DFT results

scalar-relativistic ωB97M-V run on isolated neutral Kr–Tc diatomic system, most stable electronic state found, E = 0 for the dissociated atoms (remark: not checked against measurements) finished: interaction energy (0.7 Å apart) = 752.3 eV, interaction energy (0.8 Å apart) = 471.7 eV, interaction energy (0.9 Å apart) = 301.4 eV, interaction energy (1 Å apart) = 193.4 eV, interaction energy (1.1 Å apart) = 125.0 eV, interaction energy (1.2 Å apart) = 81.98 eV
r2SCAN meta-GGA run on amorphous In-Ga-Zn oxide (In:Ga:Zn = 1:1:4), O atom (bonded to 4 Zn; 3.90 Å from the defect) at interstitial H (charge +1; as a hydroxyl; nearest metals Zn at 2.3 Å, Zn at 2.4 Å, Zn at 2.5 Å, Zn at 2.6 Å and In at 2.7 Å) (remark: not checked against measurements; a learned potential made the glass; without the cell's charged background, about 0.2 eV higher per unit of positive charge; with the core hole its sign may differ) finished: initial-state O 1s binding-energy shift (relative to its element's mean in the defect-free film) = 0.13 eV, initial-state O 1s binding-energy shift (relative to the same atom without the defect) = 0.15 eV
r2SCAN + harmonic transition-state theory run on regular In-O bonding site near the all-amorphous interface of HfO₂ on InGaZn₄O₇, 0.7 Å into the amorphous InGaZn4O7 from interface 2, total charge 0, reaction: In-O + H2 → In-H + H-O (remark: one path at one site in one model; only H's modes are counted; no tunnelling; not checked against measurements) finished: kinetic isotope effect on the forward rate, hydrogen over deuterium (at 125 °C) = 2.2, kinetic isotope effect on the forward rate, hydrogen over deuterium (at 400 °C) = 2.0, kinetic isotope effect on the reverse rate, hydrogen over deuterium (at 125 °C) = 3.6, kinetic isotope effect on the reverse rate, hydrogen over deuterium (at 400 °C) = 2.4
HSE06 on r2SCAN geometries run on amorphous 1:1:2 indium-gallium-zinc oxide, O atom (bonded to 1 In and 2 Ga; 3.38 Å from the defect) at interstitial H (charge -1; as a hydroxyl; nearest metals Ga at 2.4 Å, In at 2.7 Å, In at 2.8 Å, Zn at 3.0 Å and In at 3.0 Å) (remark: such values missed their lab check; a learned potential made the glass; it may ionize in a larger cell; metals trap two of the electrons, and in HSE06 such forms are almost never as stable as charge +1; includes a lasting rearrangement of the glass) finished: quadrupole coupling C_Q of ¹⁷O = 5.42 MHz
r2SCAN+rVV10 run on a bilayer of WSSe (Se-W-S from the bottom) on WSSe (S-W-Se from the bottom) in AbA BaB stacking, sites lettered from the bottom, anions in capitals (remark: not checked against measurements) finished: interlayer spacing between the facing atomic planes = 3.296 Å, interlayer shear mode of rigid layers = 16.1 cm-1, interlayer breathing mode of rigid layers = 27.2 cm-1
LAK on r2SCAN geometries run on amorphous In-Ga-Zn oxide (In:Ga:Zn = 3:1:1), In atom (neighbours O at 2.06, 2.10, 2.12, 2.17 and 2.30 Å; nearest metal In at 3.23 Å; 4.41 Å from the defect) at an O vacancy (charge +1; the missing O was bonded to 3 In and 1 Ga; nearest metals In at 1.9 Å, Ga at 2.0 Å, In at 2.7 Å, In at 2.7 Å and In at 3.6 Å) (remark: not checked against measurements; a learned potential made the glass; the isotropic part lacks core polarization; this form is never the stable one in HSE06) finished: isotropic ¹¹⁵In hyperfine coupling = 98.0 MHz, principal ¹¹⁵In hyperfine value (smallest in size) = 94.0 MHz, principal ¹¹⁵In hyperfine value (middle in size) = 95.0 MHz, principal ¹¹⁵In hyperfine value (largest in size) = 105 MHz
r2SCAN + transition-state theory with a kT/h prefactor run on regular O site near the interface between amorphous In₃GaZn₂O₈ and amorphous HfO₂ on top of it, 3.4 Å into the amorphous HfO2 from interface 1, total charge +1, reaction: among the atoms of O-H, a step that breaks O-H and forms Zn-O and O-H (remark: one path at one site in one model; a more direct path may be much lower; may include a change elsewhere in the stack; not checked against measurements) finished: log10 of the zero-point-corrected forward rate per second (at 125 °C) = -1.6, log10 of the zero-point-corrected forward rate per second (at 400 °C) = 4.5, log10 of the zero-point-corrected reverse rate per second (at 125 °C) = -1.9, log10 of the zero-point-corrected reverse rate per second (at 400 °C) = 4.4
DFT (PBEsol) run on perovskite-type SrTiO₃ in which barium replaces 1 of the strontium atoms in 4 formula units, (110) film at +2% biaxial strain, space group Pm, pseudocubic axes a ≤ b, single domain at 0 K and fixed strain (remark: the same calculation in r2SCAN+rVV10 missed its lab check; for one orientation of the dopants; the field probably drives it into or near another form; the cell is polar, so this may be a frozen ferroelectric's response; omits the quantum motion that keeps real SrTiO3 non-polar) finished: permittivity between fields of ±1 MV/cm (normal to the film) = 293, polarization induced by 1 MV/cm (normal to the film) = 25.86 μC/cm², energy density stored at 1 MV/cm (normal to the film) = 12.50 J/cm³
transition-state theory on rev-vdW-DF2//r2SCAN+rVV10 run on clean Mo(110), reaction Mo(PhEt)2 → C16H19Mo* + H* (by C-H scission; Mo(PhEt)2 = bis(ethylbenzene)molybdenum) at a full inhibitor layer of pyridine (bound by pyridine → C5H4N* + ½ H2; 4.6 per nm²), 1.54 nm² supercell, gas pressure 10 Pa (remark: not checked against measurements; a structure isn't fully relaxed; assumes that the H is carried off; with estimated vibrations) finished: log10 of the net rate per site in s⁻¹, ignoring competing reactions (150 °C) = -14.8, log10 of the net rate per site in s⁻¹, ignoring competing reactions (250 °C) = -12.4, log10 of the net rate per site in s⁻¹, ignoring competing reactions (350 °C) = -10.7
HSE06 hybrid DFT run on c-BAs, Sb_B defect finished: zero phonon line (hole capture at charge +1) = 0.99 eV, relaxation energy (hole capture at charge +1) = 0.08 eV, mean phonon energy (hole capture at charge +1) = 46 meV, lower bound on the Huang Rhys factor (hole capture at charge +1) = 1.7, classical barrier to nonradiative capture (hole capture at charge +1) = 2.73 eV, emission peak if radiative (hole capture at charge +1) = 0.91 eV
RPBE//r2SCAN+rVV10 run on NiCl₂ surface with (101̄4) orientation, reaction Ni* + 2 Cl* + 2 Htfac(g) → Ni vacancy + Ni(tfac)2(g) + 2 HCl(g) (tfac = trifluoroacetylacetonate) at a top Ni atom (originally bonded to 5 Cl), surface unit cell of 1.44 nm² (remark: r2SCAN+rVV10 missed its lab check on which materials etch; another spin state is close in energy) finished: overall reaction energy per atom removed = 1.05 eV
HSE06 hybrid DFT run on regular Hf-O bonding site near the all-amorphous interface of HfO₂ on InGa₃Zn₂O₈, 1.6 Å into the amorphous HfO2 from interface 2, total charge 0, reaction: Hf-O + HF → Hf-F + H-O (remark: one path at one site in one model; a doubtful saddle; no saddle lies above both ends; more than one step, with one saddle converged; not checked against measurements) finished: reverse barrier = 1.14 eV
rev-vdW-DF2 run on clean Cu(111), ordered monolayer of the carboxylic acid C12H22O2 (R-COOH → RCOO* + ½ H2, R = undec-10-enyl), 3.64 molecules per square nanometre, with 1 in the computational cell finished: number of gauche bonds in the tails = 0 per cell, mean number of bonds to the surface = 2 per molecule, mean bond length from the molecule's O to the surface's Cu = 2.00 Å
transition-state theory on ωB97M-V//r2SCAN+rVV10 run on a-SiO₂ slab with 4.1 surface OH per nm², reaction O-[C4H12NSi]* + HfCp(OMe)3 → O-Hf(C5H5)(OMe)2* + [C4H12NSi]OMe (HfCp(OMe)3 = (cyclopentadienyl)trimethoxohafnium) at a full inhibitor layer of bis(dimethylamino)dimethylsilane (bound by SiMe2(NMe2)2 + H* → SiC4H12N* + C2H7N; 2.1 per nm²), less one molecule per cell,, 1.45 nm² supercell, gas pressure 10 Pa (remark: not checked against measurements; from a constrained structure, not a true saddle; one patch of a glass that a learned potential made; the reference layer relaxed to a lower form; the slab has a lower form; with estimated vibrations) finished: log10 of the net rate per site in s⁻¹, ignoring competing reactions (150 °C) = -10.7, log10 of the net rate per site in s⁻¹, ignoring competing reactions (250 °C) = -9.7, log10 of the net rate per site in s⁻¹, ignoring competing reactions (350 °C) = -9.0
r2SCAN+rVV10 run on a free-standing (101) film of 8 cation layers cut from polar orthorhombic (Pca21) Hf0.5Zr0.5O2, polar axis c, Hf and Zr in alternate planes, with 4 H2O taken up on each face and 1 × (H⁺ taken off on the positive face and H⁺ added on the negative face) per 37 Å² cell (remark: not checked against measurements) finished: effective coordination number in cation layer 7 (counted from the polarization's positive face) = 6.7, effective coordination number in cation layer 8 (counted from the polarization's positive face) = 6.7
PBEsol+SOC + Landauer transport run on Σ61 (954)[-111] symmetric tilt grain boundary in fcc Ir (remark: the same calculation in r2SCAN missed its lab check) finished: specific resistance = 0.615 fΩ m², mean electron reflection probability = 53.9 %, Landauer conductance per area = 0.8771 ×10¹⁵ S/m²
B2GP-PLYP-D3(BJ)//ωB97X-D3(BJ) run on W(C₂H₄)(CO)₅ → W(CO)₅ + C₂H₄ (gas phase) (remark: not checked against measurements) finished: bond dissociation energy at 0 K = 1.50 eV
transition-state theory on r2SCAN+rVV10 run on amorphous HfO2 with 6.7 OH per nm², reaction O-H* + MoOF4 → O-MoF4(OH)*, 1.19 nm² cell, gas at 10 Pa (remark: this method missed its lab check on sticking probabilities; a higher saddle may lie on the way; includes a rearrangement of the surface; one patch of a glass that a learned potential made; other bonds change too; the adsorbed molecule has a nearly broken bond; the product can fall back, so it assumes a further step that takes 1 s; the saddle may be that of another motion; with estimated vibrations) finished: log10 of the net rate per site in s⁻¹, ignoring competing reactions (150 °C) = -15.5, log10 of the net rate per site in s⁻¹, ignoring competing reactions (250 °C) = -12.6, log10 of the net rate per site in s⁻¹, ignoring competing reactions (350 °C) = -10.7, log10 of the net rate per site in s⁻¹, ignoring competing reactions (450 °C) = -9.3
r2SCAN + a Boltzmann size-effect model run on CaCu5 (P6/mmm), (10-11) top surface, current in that plane and perpendicular to [-12-10], single crystal with fully diffuse surfaces (remark: not checked against measurements; its bulk resistivity comes from a calculation that missed its lab check) finished: thin-film resistivity at 295 K (5 nm thick) = 20.2 μΩ cm, thin-film resistivity at 295 K (10 nm thick) = 13.0 μΩ cm, thin-film resistivity at 295 K (20 nm thick) = 9.21 μΩ cm
r2SCAN+rVV10 run on zero-bias MIM junction of FE Hf₀.₅Zr₀.₅O₂(001) (Pca2_1) with Mo(110) on both sides, 8 cation planes thick, ordered alloy, bcc Mo strained to fit the film, abrupt single-domain model, polarization counted from cubic fluorite, with 1 O added for each outermost cation at its top interface, polarized toward the top interface (remark: not checked against measurements) finished: out-of-plane electric field in the film (negative if it opposes the polarization) = -0.1 MV/cm
r2SCAN + Boltzmann transport with a constant mean free path run on orthorhombic In₄PtSr (Cmcm), crystal structure from r2SCAN, cell edges a, c, b in order of increasing length (remark: not checked against measurements) finished: transverse orbital magnetoresistance Δρ/ρ (averaged over three axes, with field times mean free path at 100 T nm) = 3.4 %, transverse orbital magnetoresistance Δρ/ρ (averaged over three axes, with field times mean free path at 1000 T nm) = 63 %, longitudinal orbital magnetoresistance Δρ/ρ (averaged over three axes, with field times mean free path at 100 T nm) = 1.2 %, longitudinal orbital magnetoresistance Δρ/ρ (averaged over three axes, with field times mean free path at 1000 T nm) = 19 %
r2SCAN+rVV10 run on clean W(110), full inhibitor layer of isopropanol (bound by iPrOH → C3H7O* + ½ H2), 1.48 nm² supercell, coverage of 4.0 molecules/nm² finished: mean length of the O-W bonds to the surface = 2.20 Å, mean Bader charge of a molecule's largest adsorbed fragment = -0.70 e, change in the cell's dipole moment from the uninhibited surface (positive if its positive end points outward) = 1.78 e Å
CCSD(T)//ωB97X-D3(BJ) run on gas-phase dissociation NEt → C2H5 + N, parent molecule: ethylnitrene (remark: not checked against measurements) finished: bond dissociation energy at 0 K = 2.99 eV
ωB97X-D3(BJ) run on metathesis reaction SiHCl₃ + Al(CH₃)₃ → SiCl₃CH₃ + AlH(CH₃)₂ in the gas phase finished: reaction entropy at 298 K and 1 bar = -1.1 J/(mol K), zero-point contribution to the reaction enthalpy = -1.1 kJ/mol